## In2Al3P5 [R3m]
HSEsol results
calculated Eg (direct): 2.331 eV

## CaNiO₃ [R-3c, #167]
DFT-HSE06 results
calculated Eg (direct): 0.585 eV